Simulation summary

WRh2Cu [#139] / DFT (PBEsol) / Debye characteristic temperature from elastic data 406.7 K
KTlBa2Br6 [#146] / rev-vdW-DF2 / Debye characteristic temperature from elastic data 87.20 K
La3YTe4F4 [#10] / PET-MAD-S 1.6 (machine-learned potential) / Debye characteristic temperature from elastic data 181.0 K
Cd6S5Te [#8] / DFT (PBEsol) / Debye characteristic temperature from elastic data 204.6 K